Formula & Space group & Theory & Result & expt. \\
\hline
Zr$_{3}$TaN$_{2}$ & P2$_{1}$/m, #11 & HSE06 & computed E$_{g}$ 0.00 eV & - \\
rock-salt zinc(II) oxide & Fm$\bar{3}$m, #225 & r2SCAN+rVV10 & electron effective mass m* 0.22 m_0 & ZnO (P63mc): electron mass = 0.29 m_e (single crystal, polaron mass, nearly isotropic, cyclotron resonance) \\